Relaxed structures from a DFT study of these cases:
- (cyclopentadienyl)tris(dimethylamido)hafnium adsorbed on a full inhibitor layer of trimethoxy(phenyl)silane (bound by SiPh(OMe)3 + H* → SiC8H11O2* + CH4O; 2.5 per nm²) on amorphous HfO2 with 6.7 OH per nm²
- the reaction [C8H11O2Si]* + HfCp(NMe2)3 → NMe2* + [C8H11O2Si]Hf(C5H5)(NMe2)2* (HfCp(NMe2)3 = (cyclopentadienyl)tris(dimethylamido)hafnium) at a full inhibitor layer of trimethoxy(phenyl)silane (bound by SiPh(OMe)3 + H* → SiC8H11O2* + CH4O; 2.5 per nm²) on amorphous HfO2 with 6.7 OH per nm²
- the reaction O-H* + HfCp(NMe2)3 → O-Hf(C5H5)(NMe2)2* + HNMe2 (HfCp(NMe2)3 = (cyclopentadienyl)tris(dimethylamido)hafnium) at a full inhibitor layer of trimethoxy(phenyl)silane (bound by SiPh(OMe)3 + H* → SiC8H11O2* + CH4O; 2.5 per nm²) on amorphous HfO2 with 6.7 OH per nm²
- (cyclopentadienyl)tris(dimethylamido)hafnium adsorbed on a full inhibitor layer of trimethoxy(phenyl)silane (bound by SiPh(OMe)3 + H* → SiC8H11O2* + CH4O; 2.5 per nm²), less one molecule per cell, on amorphous HfO2 with 6.7 OH per nm²
- the reaction O-H* + HfCp(NMe2)3 → O-Hf(C5H5)(NMe2)2* + HNMe2 (HfCp(NMe2)3 = (cyclopentadienyl)tris(dimethylamido)hafnium) at a full inhibitor layer of trimethoxy(phenyl)silane (bound by SiPh(OMe)3 + H* → SiC8H11O2* + CH4O; 2.5 per nm²), less one molecule per cell, on amorphous HfO2 with 6.7 OH per nm²
- the reaction O-[C8H11O2Si]* + HfCp(NMe2)3 → O-Hf(C5H5)(NMe2)2* + [C8H11O2Si]NMe2* (HfCp(NMe2)3 = (cyclopentadienyl)tris(dimethylamido)hafnium) at a full inhibitor layer of trimethoxy(phenyl)silane (bound by SiPh(OMe)3 + H* → SiC8H11O2* + CH4O; 2.5 per nm²), less one molecule per cell, on amorphous HfO2 with 6.7 OH per nm²

They can include metastable forms and reference structures, such as a clean host or a free molecule. Learned potentials proposed many of the starting structures, and made any amorphous part.

A slab (C27H57Hf29N3O67Si2), relaxed in r2SCAN+rVV10 with the first 49 atoms held:
185
Lattice="11.0452 0 0 -0.3012 10.8186 0 0 0 32.5" pbc="T T F"
H 3.936 6.808 6
O 4.147 7.473 6.655
H 0.503 1.544 7.021
H 2.618 3.776 7.005
O 1.034 0.885 7.479
O 1.971 3.436 7.627
H 6.892 8.544 7.691
O 1.544 9.102 7.869
O 9.528 8.735 8.066
Hf 3.057 7.979 8.209
H 4.377 10.627 8.22
O 2.018 6.307 8.3
O 4.565 9.685 8.312
O 6.901 8.257 8.61
Hf -0.088 9.996 8.559
O 10.165 4.413 8.75
Hf 2.333 1.742 8.914
O 4.261 1.958 8.916
Hf 1.026 4.792 8.981
H 6.879 6.044 8.958
O 9.872 0.572 9.287
O 6.962 5.309 9.578
O 7.571 2.533 9.751
Hf 8.725 8.243 9.782
O 1.72 0.124 9.932
Hf 5.617 9.168 10.042
O 1.548 3.061 10.13
Hf 8.717 4.309 10.109
O 3.958 7.954 10.117
Hf 5.618 2.347 10.356
O 9.403 6.454 10.389
O 10.53 9.066 10.431
O 5.564 0.263 10.567
Hf 8.797 1.012 10.78
O 7.66 9.826 10.836
O 0.983 5.385 10.872
O 5.046 4.194 10.951
O 6.887 7.56 10.973
O 9.74 2.813 11.216
Hf 6.206 5.764 11.69
O 1.466 8.172 11.661
Hf 0.733 10.249 11.7
Hf -0.152 6.857 11.828
Hf 0.517 3.438 11.92
O 7.726 4.499 11.956
O 4.279 2.079 12.061
O 6.846 1.814 12.203
Hf 3.387 7.977 12.179
O 5.192 9.052 12.168
O 9.967 0.165 12.263
O 0.99 1.481 12.342
O 4.18 6.119 12.333
Hf 5.157 0.301 12.635
O 10.293 5.037 12.595
O 2.797 10.177 12.557
Hf 4.024 3.991 12.771
O 9.413 8.111 12.772
Hf 7.385 8.69 12.751
O 2.082 3.888 13.151
O 6.797 6.87 13.488
O 6.679 10.455 13.494
Hf 7.493 3.145 13.606
O 5.784 4.266 13.577
O 0.462 9.915 13.73
O 0.376 6.883 13.909
Hf 10.796 1.07 13.989
O 8.865 1.73 14.241
O -0.067 3.155 14.228
O 3.017 8.12 14.242
O 4.411 0.192 14.532
Hf 10.203 5.159 14.578
Hf 10.151 8.608 14.727
O 8.285 4.677 14.825
H 5.772 4.942 14.809
O 7.98 8.797 14.831
Hf 2.255 10.09 14.757
O 3.185 5.215 14.986
Hf 7.917 0.147 15.13
O 1.582 1.221 15.088
O 6.572 1.894 15.088
Hf 1.864 3.329 15.149
O 3.904 2.873 15.214
Hf 1.911 6.81 15.356
O 9.643 10.543 15.405
Hf 7.382 6.748 15.454
O 9.447 6.868 15.589
O 5.828 5.384 15.74
O 0.733 5.054 15.82
O 1.001 8.63 15.858
Hf 4.947 1.363 16.076
O 6.21 7.998 16.57
Hf 4.189 4.753 16.745
O 6.24 10.715 16.679
H 6.101 9.735 16.799
O 3.129 10.663 16.788
H 5.47 7.605 17.047
O 2.394 3.604 17.216
O 2.948 6.501 17.15
H 0.214 10.708 17.238
O 5.06 2.924 17.504
H 1.705 4.143 17.625
H 9.755 5.264 17.602
O 7.797 5.92 17.749
H 3.185 7.229 17.754
C 9.158 5.912 18.242
H 9.573 6.92 18.204
H 5.549 2.935 18.335
H 7.747 3.068 18.323
O 5.181 5.644 18.306
C 0.14 10.569 18.309
H 9.046 10.668 18.282
Si 2.996 10.302 18.357
O 3.603 8.775 18.589
H 10.622 3.433 18.838
H 0.675 5.523 18.806
C 9.929 10.55 18.903
Si 6.632 5.763 18.954
H 7.87 8.53 19.106
H 6.114 8.78 19.1
C 1.295 10.399 19.08
O 4.299 0.471 19.214
H 3.226 2.264 19.33
H 9.196 5.533 19.267
H 1.051 2.662 19.43
C 7.456 3.064 19.372
H 2.184 4.945 19.54
H 7.807 0.96 19.583
C 6.95 8.382 19.678
C 0.132 3.171 19.755
C 1.167 5.307 19.769
C 3.875 1.627 19.936
H 4.215 7.289 19.857
C 3.654 8.22 19.912
C 7.006 4.249 19.972
O 6.77 7.009 19.996
C 7.512 1.872 20.086
H 4.763 2.191 20.222
H 10.571 2.448 20.295
H 1.281 6.255 20.295
H 2.646 8.015 20.279
C 9.805 10.373 20.276
C 1.148 10.245 20.467
N 0.411 4.347 20.557
H 4.159 8.905 20.599
H 7.027 8.928 20.621
H 8.828 10.349 20.743
H 3.347 1.338 20.848
H 2.023 10.132 21.099
C -0.105 10.232 21.063
H 10.396 6.969 21.197
C 6.672 4.209 21.332
C 7.167 1.853 21.433
H 8.647 6.962 21.474
H 6.334 5.115 21.823
H 3.717 6 21.846
H 7.202 0.923 21.991
H 3.084 4.36 22.004
C 9.624 7.035 21.971
C 6.763 3.027 22.059
H -0.193 10.119 22.137
H 9.829 1.805 22.181
H 1.461 1.777 22.332
H 9.703 8.037 22.418
C 3.169 5.323 22.52
Hf 0.226 4.656 22.589
H 2.47 7.872 22.847
N 1.863 5.85 22.859
C 0.795 2.255 23.035
C 10.426 2.269 22.95
N 9.795 6.003 22.983
H 6.496 3.018 23.11
H 3.802 5.172 23.41
C 1.961 7.141 23.498
H 7.788 6.073 23.647
H 0.967 7.526 23.73
C 9.93 3.017 24.037
C 8.816 6.175 24.03
C 1.17 2.995 24.181
H 8.889 3.226 24.231
H 2.54 7.098 24.435
H 2.178 3.181 24.518
H 8.888 7.178 24.477
C -0.013 3.472 24.798
H 8.956 5.447 24.827
H -0.059 4.087 25.685

A slab (C27H57Hf29N3O67Si2), relaxed in r2SCAN+rVV10 with the first 49 atoms held:
185
Lattice="11.0452 0 0 -0.3012 10.8186 0 0 0 32.5" pbc="T T F"
H 3.936 6.808 6
O 4.147 7.473 6.655
H 0.503 1.544 7.021
H 2.618 3.776 7.005
O 1.034 0.885 7.479
O 1.971 3.436 7.627
H 6.892 8.544 7.691
O 1.544 9.102 7.87
O 9.528 8.735 8.066
Hf 3.057 7.979 8.209
H 4.377 10.627 8.22
O 2.018 6.307 8.3
O 4.565 9.685 8.312
O 6.901 8.257 8.61
Hf -0.088 9.996 8.559
O 10.165 4.413 8.75
Hf 2.333 1.742 8.914
O 4.261 1.958 8.916
Hf 1.026 4.792 8.981
H 6.879 6.044 8.958
O 9.872 0.572 9.287
O 6.962 5.309 9.578
O 7.571 2.533 9.751
Hf 8.725 8.243 9.782
O 1.72 0.124 9.932
Hf 5.617 9.168 10.042
O 1.548 3.061 10.13
Hf 8.717 4.309 10.109
O 3.958 7.954 10.117
Hf 5.618 2.347 10.356
O 9.403 6.454 10.389
O 10.53 9.066 10.431
O 5.564 0.263 10.567
Hf 8.797 1.012 10.78
O 7.66 9.826 10.836
O 0.983 5.385 10.872
O 5.046 4.194 10.951
O 6.887 7.56 10.973
O 9.74 2.813 11.216
Hf 6.206 5.764 11.69
O 1.466 8.172 11.661
Hf 0.733 10.249 11.7
Hf -0.152 6.857 11.828
Hf 0.517 3.438 11.92
O 7.726 4.499 11.956
O 4.279 2.079 12.061
O 6.846 1.814 12.203
Hf 3.387 7.977 12.179
O 5.192 9.052 12.168
O 9.967 0.168 12.257
O 0.988 1.481 12.339
O 4.177 6.115 12.331
Hf 5.164 0.304 12.636
O 10.292 5.034 12.59
O 2.804 10.172 12.551
Hf 4.013 4.001 12.747
O 9.406 8.106 12.775
Hf 7.382 8.687 12.758
O 2.081 3.866 13.171
O 6.783 6.86 13.487
O 6.682 10.454 13.508
Hf 7.474 3.134 13.624
O 5.754 4.232 13.595
O 0.46 9.909 13.721
O 0.378 6.87 13.902
Hf 10.792 1.072 13.991
O 8.853 1.727 14.25
O -0.076 3.156 14.24
O 3.03 8.11 14.235
O 4.4 0.243 14.519
Hf 10.199 5.152 14.574
Hf 10.151 8.603 14.728
Hf 2.259 10.09 14.731
O 8.271 4.681 14.82
H 5.732 4.926 14.839
O 7.964 8.777 14.843
O 3.185 5.186 15.01
O 1.585 1.226 15.077
O 6.566 1.884 15.135
Hf 7.918 0.137 15.15
Hf 1.859 3.333 15.178
Hf 1.918 6.798 15.346
O 3.888 2.866 15.358
Hf 7.376 6.723 15.448
O 9.64 10.527 15.36
O 9.442 6.858 15.592
O 0.722 5.058 15.822
O 5.803 5.37 15.763
O 1.001 8.605 15.84
Hf 4.945 1.324 16.125
O 6.203 7.951 16.595
O 3.124 10.552 16.709
O 6.206 10.661 16.676
Hf 4.18 4.711 16.787
H 6.076 9.677 16.788
H 5.43 7.532 16.99
O 2.929 6.48 17.16
O 2.344 3.648 17.278
O 5.055 2.883 17.596
H 9.535 4.778 17.591
H 1.678 4.234 17.659
O 7.758 5.832 17.737
H 3.06 7.198 17.806
H 9.712 6.515 17.915
C 9.123 5.628 18.143
Si 2.603 10.323 18.223
H 8.285 0.39 18.437
O 5.151 5.633 18.361
H 0.275 8.532 18.395
H 8.885 8.907 18.39
C -0.11 9.546 18.44
C 9.563 9.754 18.437
C 9.359 0.232 18.462
C 0.56 1.101 18.49
C 10.232 1.315 18.5
H 1.225 1.958 18.484
H 9.847 2.329 18.539
H 5.416 2.88 18.487
C 0.787 10.623 18.451
O 2.959 8.769 18.673
H 7.492 2.968 18.773
Si 6.605 5.854 18.977
O 3.865 0.489 19.115
H 5.303 8.479 19.083
H 9.173 5.413 19.211
H 6.923 9.174 19.212
H 0.488 5.759 19.339
H 3.253 2.411 19.58
C 6.207 8.504 19.691
C 7.37 3.206 19.829
O 6.773 7.213 19.857
C 3.495 1.468 20.075
C 0.828 5.074 20.104
H 3.031 5.392 20.075
C 2.816 8.401 20.05
C 7.043 4.517 20.211
H 3.492 7.57 20.25
H 1.789 8.093 20.263
H 7.822 1.2 20.462
C 2.172 4.902 20.51
H 9.465 7.929 20.489
H 2.626 1.151 20.66
H 4.342 1.622 20.75
H 5.961 8.899 20.681
H 3.087 9.23 20.712
C 7.568 2.206 20.776
H 9.989 4.116 20.856
C 0.02 4.226 20.903
H 0.083 9.58 21.313
H 9.273 6.405 21.375
C 9.548 7.459 21.478
C 2.196 3.942 21.552
C 6.954 4.788 21.583
C 0.871 3.521 21.789
H 4.202 5.849 21.896
H 6.729 5.798 21.905
N -0.169 7.606 22.044
C 7.458 2.498 22.131
H 3.077 3.607 22.081
H 8.782 7.923 22.12
C 0.155 9.003 22.249
H 0.547 2.803 22.528
C 7.158 3.794 22.533
Hf 0.924 5.951 22.499
H 4.605 7.439 22.557
H 1.17 9.111 22.637
C 4.107 6.481 22.778
H 7.615 1.718 22.867
H 10.508 9.467 22.969
N 2.725 6.673 23.147
H 7.086 4.034 23.588
H 4.68 6.007 23.593
N 0.012 5.409 24.249
H 9.443 6.742 24.195
H 3.066 8.498 24.173
C 2.641 7.496 24.345
H 1.505 3.988 24.67
H 1.603 7.623 24.665
C 9.828 5.924 24.806
H 9.046 5.148 24.87
H 10.91 3.469 25.107
C 0.545 4.337 25.061
H 3.195 7.043 25.182
H 9.981 6.306 25.829
H 0.716 4.669 26.098

A slab (C16H34Hf28O67Si2), relaxed in r2SCAN+rVV10 with the first 49 atoms held:
147
Lattice="11.0452 0 0 -0.3012 10.8186 0 0 0 30" pbc="T T F"
H 3.936 6.808 6
O 4.147 7.473 6.655
H 0.503 1.544 7.021
H 2.618 3.776 7.005
O 1.034 0.885 7.479
O 1.971 3.436 7.627
H 6.892 8.544 7.691
O 1.544 9.102 7.87
O 9.528 8.735 8.066
Hf 3.057 7.979 8.209
H 4.377 10.627 8.22
O 2.018 6.307 8.3
O 4.565 9.685 8.312
O 6.901 8.257 8.61
Hf -0.088 9.996 8.559
O 10.165 4.413 8.75
Hf 2.333 1.742 8.914
O 4.261 1.958 8.916
Hf 1.026 4.792 8.981
H 6.879 6.044 8.958
O 9.872 0.572 9.287
O 6.962 5.309 9.578
O 7.571 2.533 9.751
Hf 8.725 8.243 9.782
O 1.72 0.124 9.932
Hf 5.617 9.168 10.042
O 1.548 3.061 10.13
Hf 8.717 4.309 10.109
O 3.958 7.954 10.117
Hf 5.618 2.347 10.356
O 9.403 6.454 10.389
O 10.53 9.066 10.431
O 5.564 0.263 10.567
Hf 8.797 1.012 10.78
O 7.66 9.826 10.836
O 0.983 5.385 10.872
O 5.046 4.194 10.951
O 6.887 7.56 10.973
O 9.74 2.813 11.216
Hf 6.206 5.764 11.69
O 1.466 8.172 11.661
Hf 0.733 10.249 11.7
Hf -0.152 6.857 11.828
Hf 0.517 3.438 11.92
O 7.726 4.499 11.956
O 4.279 2.079 12.061
O 6.846 1.814 12.203
Hf 3.387 7.977 12.179
O 5.192 9.052 12.168
O 9.967 0.171 12.257
O 0.989 1.482 12.341
O 4.177 6.116 12.33
O 2.803 10.174 12.55
Hf 5.163 0.302 12.635
O 10.293 5.035 12.59
Hf 4.015 3.999 12.749
O 9.408 8.107 12.778
Hf 7.381 8.686 12.761
O 2.081 3.877 13.166
O 6.785 6.862 13.49
O 6.68 10.455 13.512
Hf 7.478 3.134 13.62
O 5.76 4.237 13.586
O 0.46 9.91 13.723
O 0.378 6.873 13.903
Hf 10.791 1.07 13.99
O -0.075 3.157 14.236
O 3.03 8.116 14.236
O 8.852 1.724 14.254
O 4.399 0.234 14.521
Hf 10.202 5.155 14.572
Hf 10.15 8.603 14.733
Hf 2.256 10.092 14.735
O 8.276 4.68 14.815
H 5.734 4.932 14.824
O 7.963 8.775 14.844
O 3.187 5.199 15.006
O 1.584 1.23 15.077
O 6.567 1.888 15.136
Hf 7.916 0.134 15.155
Hf 1.863 3.334 15.164
O 3.888 2.871 15.322
Hf 1.919 6.807 15.344
O 9.64 10.526 15.361
Hf 7.387 6.716 15.453
O 9.45 6.856 15.603
O 5.804 5.371 15.749
O 0.727 5.06 15.818
O 1.005 8.614 15.842
Hf 4.937 1.334 16.113
O 6.262 7.929 16.651
O 3.113 10.577 16.727
O 6.19 10.665 16.672
Hf 4.182 4.732 16.779
H 6.069 9.686 16.805
H 5.526 7.495 17.1
O 2.923 6.491 17.159
O 2.333 3.673 17.272
H 9.436 4.502 17.445
O 5.016 2.887 17.588
H 1.66 4.307 17.551
O 7.783 5.704 17.72
H 3.057 7.203 17.81
H 9.796 6.187 17.874
C 9.131 5.348 18.069
H 1.082 1.913 18.23
Si 2.543 10.345 18.224
C 0.443 1.041 18.332
H 9.687 2.208 18.319
O 5.171 5.667 18.325
C 10.109 1.21 18.369
C 0.712 10.584 18.397
C 9.274 0.102 18.468
H 8.197 0.228 18.47
H 5.389 2.874 18.476
H 0.27 8.48 18.519
C -0.147 9.481 18.502
C 9.519 9.642 18.537
H 8.873 8.772 18.604
H 7.511 2.864 18.743
O 2.923 8.802 18.704
Si 6.634 5.772 18.953
H 9.195 5.052 19.118
O 3.72 0.547 19.161
H 6.799 9.086 19.189
H 5.236 8.269 19.264
H 3.077 2.474 19.555
C 7.25 3.07 19.779
O 6.88 7.12 19.834
C 6.206 8.365 19.754
C 3.297 1.542 20.082
C 2.762 8.448 20.08
C 6.917 4.378 20.164
H 3.118 7.425 20.208
H 7.515 1.023 20.383
H 1.712 8.504 20.379
H 2.405 1.225 20.63
C 7.256 2.026 20.699
H 3.352 9.111 20.719
H 4.11 1.715 20.791
H 6.059 8.743 20.769
C 6.615 4.6 21.514
H 6.371 5.605 21.84
C 6.942 2.271 22.03
C 6.628 3.562 22.438
H 6.95 1.458 22.747
H 6.393 3.761 23.477

A slab (C27H57Hf29N3O67Si2), relaxed in r2SCAN+rVV10 with the first 49 atoms held:
185
Lattice="11.0452 0 0 -0.3012 10.8186 0 0 0 32.5" pbc="T T F"
H 3.936 6.808 6
O 4.147 7.473 6.655
H 0.503 1.544 7.021
H 2.618 3.776 7.005
O 1.034 0.885 7.479
O 1.971 3.436 7.627
H 6.892 8.544 7.691
O 1.544 9.102 7.869
O 9.528 8.735 8.066
Hf 3.057 7.979 8.209
H 4.377 10.627 8.22
O 2.018 6.307 8.3
O 4.565 9.685 8.312
O 6.901 8.257 8.61
Hf -0.088 9.996 8.559
O 10.165 4.413 8.75
Hf 2.333 1.742 8.914
O 4.261 1.958 8.916
Hf 1.026 4.792 8.981
H 6.879 6.044 8.958
O 9.872 0.572 9.287
O 6.962 5.309 9.578
O 7.571 2.533 9.751
Hf 8.725 8.243 9.782
O 1.72 0.124 9.932
Hf 5.617 9.168 10.042
O 1.548 3.061 10.13
Hf 8.717 4.309 10.109
O 3.958 7.954 10.117
Hf 5.618 2.347 10.356
O 9.403 6.454 10.389
O 10.53 9.066 10.431
O 5.564 0.263 10.567
Hf 8.797 1.012 10.78
O 7.66 9.826 10.836
O 0.983 5.385 10.872
O 5.046 4.194 10.951
O 6.887 7.56 10.973
O 9.74 2.813 11.216
Hf 6.206 5.764 11.69
O 1.466 8.172 11.661
Hf 0.733 10.249 11.7
Hf -0.152 6.857 11.828
Hf 0.517 3.438 11.92
O 7.726 4.499 11.956
O 4.279 2.079 12.061
O 6.846 1.814 12.203
Hf 3.387 7.977 12.179
O 5.192 9.052 12.168
O 9.995 0.172 12.241
O 1.024 1.505 12.375
O 4.159 6.139 12.385
Hf 5.171 0.32 12.645
O 10.292 5.042 12.605
O 2.795 10.171 12.564
Hf 7.374 8.703 12.745
Hf 4.031 3.927 12.784
O 9.398 8.124 12.756
O 2.063 4.114 13.212
O 6.8 6.889 13.474
O 6.66 10.465 13.502
Hf 7.434 3.197 13.614
O 5.783 4.387 13.565
O 0.445 9.901 13.746
O 0.377 6.901 13.918
Hf 10.732 1.049 13.983
O 8.815 1.737 14.214
O -0.07 3.125 14.211
O 2.975 8.126 14.284
O 4.346 0.34 14.508
Hf 10.266 5.152 14.576
O 3.855 2.994 14.706
Hf 10.098 8.606 14.716
Hf 2.277 10.13 14.717
O 8.339 4.647 14.801
O 7.969 8.821 14.829
Hf 7.832 0.209 15.146
O 1.529 1.187 15.1
O 6.487 1.976 15.062
Hf 1.881 3.191 15.089
H 5.695 4.95 15.141
Hf 7.307 6.819 15.428
O 9.587 10.566 15.412
O 9.43 6.841 15.541
Hf 1.858 6.951 15.475
O 0.966 5.004 15.713
O 5.839 5.465 15.977
O 0.877 8.576 15.969
Hf 4.781 1.587 16.084
O 5.962 8.131 16.238
H 9.173 2.179 16.573
H 5.156 7.721 16.576
H 5.828 9.812 16.565
O 6.032 10.792 16.552
O 2.995 10.551 16.668
O 3.157 6.253 16.81
O 2.98 3.043 16.944
H 6.431 3.444 16.898
H 8.458 4.46 16.914
O 5.568 3.178 17.238
C 8.834 2.476 17.562
Hf 4.367 4.889 17.628
H 9.616 8.089 17.666
H 8.018 8.899 17.668
H 2.619 2.83 17.814
H 0.167 3.582 17.767
C 8.453 3.794 17.768
H 10.467 5.955 17.843
O 7.973 6.841 17.832
C 8.617 8.094 18.102
H 0.222 10.272 18.059
Si 3.288 10.441 18.242
H 1.692 5.278 18.298
O 4.418 1.065 18.365
H 9.125 0.555 18.454
C 8.827 1.582 18.621
O 4.276 9.222 18.639
O 5.715 5.88 18.704
C 0.472 3.751 18.806
C -0.064 6.096 18.801
H 0.368 7.097 18.825
H 6.078 8.346 18.922
H 6.135 10.118 18.899
C 8.038 4.254 19.021
N 0.985 5.104 19.008
H 1.224 3.01 19.084
Si 7.259 5.942 19.059
C 0.521 10.297 19.104
H 8.693 8.25 19.177
C 5.563 9.249 19.232
H 5.708 2.313 19.342
O 3.477 4.368 19.282
H 2.429 7.604 19.421
C 1.876 10.403 19.436
H 10.659 3.594 19.454
C 4.944 1.591 19.599
H 10.242 6.016 19.597
C 8.464 2.024 19.89
H 9.561 10.097 19.859
C 8.072 3.346 20.087
C 10.609 10.194 20.112
H 5.388 0.789 20.189
H 4.151 2.082 20.163
H 5.477 9.247 20.323
O 7.431 6.716 20.481
C 2.552 7.345 20.461
H 4.748 7.015 20.584
H 8.483 1.338 20.73
H 5.444 4.142 20.793
C 2.228 10.414 20.796
Hf 2.531 4.94 20.971
H 7.775 3.66 21.081
C 3.791 7.058 21.079
H 3.273 10.453 21.087
H 1.685 2.255 21.172
H 9.056 5.71 21.317
H 0.478 7.338 21.269
H 10.971 2.263 21.373
C 8.458 6.613 21.45
C 1.535 7.194 21.431
H 9.121 7.484 21.39
C -0.068 10.222 21.45
C 0.873 2.628 21.802
C 5.269 3.835 21.825
C 1.272 10.335 21.795
N 0.907 4.068 21.926
H 5.757 2.854 21.977
N 3.859 3.779 22.103
H 10.22 10.152 22.224
H 8.002 6.587 22.441
C 3.538 6.739 22.434
H 5.804 4.549 22.484
H 9.947 4.072 22.586
C 2.148 6.831 22.654
H 0.992 2.133 22.78
H 1.573 10.344 22.836
C -0.111 4.487 22.853
H 10.84 5.573 22.887
H 4.277 6.438 23.162
C 3.65 3.415 23.483
H 1.646 6.626 23.587
H 4.059 2.415 23.707
H 2.588 3.412 23.729
H 0.1 4.135 23.879
H 4.151 4.115 24.179

A slab (C25H50Hf29N2O67Si2), relaxed in r2SCAN+rVV10 with the first 49 atoms held:
175
Lattice="11.0452 0 0 -0.3012 10.8186 0 0 0 32.5" pbc="T T F"
H 3.936 6.808 6
O 4.147 7.473 6.655
H 0.503 1.544 7.021
H 2.618 3.776 7.005
O 1.034 0.885 7.479
O 1.971 3.436 7.627
H 6.892 8.544 7.691
O 1.544 9.102 7.869
O 9.528 8.735 8.066
Hf 3.057 7.979 8.209
H 4.377 10.627 8.22
O 2.018 6.307 8.3
O 4.565 9.685 8.312
O 6.901 8.257 8.61
Hf -0.088 9.996 8.559
O 10.165 4.413 8.75
Hf 2.333 1.742 8.914
O 4.261 1.958 8.916
Hf 1.026 4.792 8.981
H 6.879 6.044 8.958
O 9.872 0.572 9.287
O 6.962 5.309 9.578
O 7.571 2.533 9.751
Hf 8.725 8.243 9.782
O 1.72 0.124 9.932
Hf 5.617 9.168 10.042
O 1.548 3.061 10.13
Hf 8.717 4.309 10.109
O 3.958 7.954 10.117
Hf 5.618 2.347 10.356
O 9.403 6.454 10.389
O 10.53 9.066 10.431
O 5.564 0.263 10.567
Hf 8.797 1.012 10.78
O 7.66 9.826 10.836
O 0.983 5.385 10.872
O 5.046 4.194 10.951
O 6.887 7.56 10.973
O 9.74 2.813 11.216
Hf 6.206 5.764 11.69
O 1.466 8.172 11.661
Hf 0.733 10.249 11.7
Hf -0.152 6.857 11.828
Hf 0.517 3.438 11.92
O 7.726 4.499 11.956
O 4.279 2.079 12.061
O 6.846 1.814 12.203
Hf 3.387 7.977 12.179
O 5.192 9.052 12.168
O 9.995 0.175 12.242
O 1.027 1.504 12.378
O 4.162 6.139 12.387
Hf 5.178 0.32 12.641
O 10.289 5.04 12.604
O 2.797 10.173 12.556
Hf 4.035 3.926 12.787
O 9.394 8.127 12.755
Hf 7.372 8.7 12.751
O 2.069 4.113 13.211
O 6.809 6.879 13.467
O 6.664 10.466 13.512
Hf 7.441 3.198 13.622
O 5.786 4.38 13.572
O 0.443 9.903 13.744
O 0.366 6.897 13.908
Hf 10.732 1.048 13.983
O 8.817 1.738 14.224
O -0.068 3.125 14.198
O 2.955 8.131 14.264
O 4.337 0.363 14.495
Hf 10.255 5.148 14.577
O 3.86 3.003 14.726
Hf 10.096 8.604 14.716
Hf 2.281 10.125 14.702
O 8.327 4.658 14.803
O 7.968 8.815 14.842
O 1.53 1.184 15.114
O 6.494 1.974 15.086
Hf 1.879 3.193 15.086
H 5.719 4.915 15.141
Hf 7.838 0.211 15.157
Hf 7.307 6.797 15.427
O 9.591 10.562 15.413
O 9.433 6.84 15.546
Hf 1.84 6.95 15.455
O 0.961 5.005 15.715
O 5.858 5.421 15.986
O 0.865 8.573 15.957
Hf 4.789 1.566 16.089
O 5.89 8.099 16.139
H 5.054 7.672 16.376
H 5.794 9.784 16.506
O 6.007 10.763 16.536
O 3.054 10.448 16.644
H 10.23 2.676 16.673
O 3.254 6.314 16.684
O 2.947 3.064 16.949
H 6.424 3.428 16.952
O 5.555 3.155 17.27
H 9.403 4.937 17.287
C 9.521 2.799 17.485
Hf 4.327 4.892 17.541
H 8.581 8.751 17.542
H 2.553 2.946 17.825
C 9.051 4.063 17.824
O 7.878 6.826 17.794
H 0.24 10.293 17.811
H 9.441 0.705 17.892
H 9.832 7.548 17.943
C 8.806 7.864 18.142
C 9.069 1.683 18.173
Si 3.264 10.362 18.233
O 4.336 1.025 18.369
H 6.155 8.522 18.507
C 8.101 4.232 18.836
O 5.659 5.767 18.75
O 4.255 9.218 18.807
C 0.45 10.24 18.875
Si 7.222 5.861 19.007
H 6.068 10.232 18.955
O 3.269 4.43 19.146
H 2.599 7.299 19.144
C 5.636 9.245 19.134
C 8.187 1.839 19.24
H 8.69 8.117 19.193
H 0.899 3.15 19.287
C 1.773 10.27 19.324
H 9.427 10.105 19.442
H 5.119 2.544 19.496
C 7.708 3.1 19.564
C 4.601 1.606 19.652
H 7.863 0.974 19.809
C 10.451 10.118 19.788
H 5.221 0.931 20.248
H 3.659 1.794 20.171
H 0.283 6.435 20.181
C 2.4 7.11 20.187
H 5.756 8.968 20.185
H 0.388 1.8 20.316
C 0.511 2.888 20.274
H 6.992 3.206 20.373
H 10.552 3.334 20.356
O 7.487 6.569 20.453
C 1.184 6.657 20.737
C 2.008 10.189 20.707
Hf 2.835 4.767 21.002
H 9.132 5.446 21.087
H 4.369 7.527 21.121
H 3.026 10.178 21.079
C 3.339 7.224 21.236
H 9.288 7.211 21.249
C 10.702 10.034 21.151
N 1.399 3.364 21.314
C 8.592 6.37 21.321
C 0.966 10.08 21.615
H 9.878 9.942 21.85
H 5.568 5.816 22.148
C 1.362 6.501 22.136
N 4.379 4.078 22.191
H 8.219 6.307 22.345
H 6.469 4.323 22.402
C 2.696 6.852 22.445
H 3.534 2.172 22.494
H 5.308 2.201 22.519
C 0.863 3.091 22.629
C 5.524 4.842 22.635
H 1.176 10.004 22.675
H 0.759 2.009 22.799
C 4.4 2.762 22.8
H 10.911 3.541 22.77
H 0.617 6.15 22.836
H 1.521 3.485 23.41
H 3.152 6.819 23.423
H 5.515 4.997 23.728
H 4.399 2.823 23.901
